First-principles data

process GaH2Cl(g) + e⁻ → GaH2(g) + Cl⁺(g) + 2e⁻
functional: B2GP-PLYP-D3(BJ)//ωB97X-D3(BJ)
remark: not checked against measurements
thermochemical reaction threshold ΔE(0 K): 17.43 eV

Al3Pt2 [P-3m1, #164], Pt_i
functional: PBEsol + defect scattering theory
remark: not checked against measurements; spin-orbit coupling would change it
Tr(Δρ_0)/(3c) (c → 0): 16.6 μΩ cm per at.%